DFT-r2SCAN predicts that TiMo4Fe3 in R-3m has a net spin moment of 0.7 μB per atom.

DFT-r2SCAN gives GaNb3N6 in Cmc21 a volume per atom of 11 Å³ per atom.

r2SCAN+rVV10 predicts that Ag12Au3Te6SBr in R3 has a crystal density of 8.58 g/cm^3 and an atomisation energy per atom of 3.08 eV atom⁻¹.

DFT-r2SCAN predicts that ZrMo2N4 in Cmc21 has an E_form of -1.1 eV atom⁻¹.

DFT-r2SCAN gives In4B in P2/m a crystal density of 6.79 g/cm^3, an atomisation energy per atom of 3.05 eV atom⁻¹ and an electronic DOS g(E_F) of 0.37 per eV per atom.

r2SCAN+rVV10 predicts that Cr2InAs3 in P1 has a crystal density of 6.01 g/cm^3, an energy above the lowest-energy combination of other phases of 174 meV/atom, an atomisation energy per atom of 3.44 eV atom⁻¹ and an electronic DOS g(E_F) of 0.23 per eV per atom.

PBEsol+DMFT at 600 K with a fixed double counting, paramagnetic gives TcMn6Os in P-6m2 (double counting: fixed, kelvin: 600) an energy gap from paramagnetic DMFT of 0.0 eV, a correlation-induced mass enhancement calculated with DMFT of 1.50, a γ_DMFT per f.u. of 34.0 mJ/(mol K²), a max. long-lived local moment m_z (DMFT, PM phase) of 0.50 Bohr magnetons and a maximum instantaneous local moment along a single axis (DMFT) of 2.08 Bohr magnetons.

r2SCAN+rVV10 predicts that FeSnSe3 in P-1 has a volume per atom of 26 Å³ per atom.

DFT-r2SCAN gives YZn4Ge2 in R-3m an E_form of -0.2 eV atom⁻¹.

DFT-r2SCAN predicts that Li4Fe3CoAs4 in P-42m has a largest atomic magnetic moment of 2.81 Bohr magnetons and a saturation magnetization of 0.06 T.

DFT-r2SCAN gives Li2Fe3N3 in P1 an E_form of -0.3 eV atom⁻¹.

r2SCAN+rVV10 predicts that AgGeSiTe4 in P2/c has a calculated VBM–CBM gap of 0.2 eV.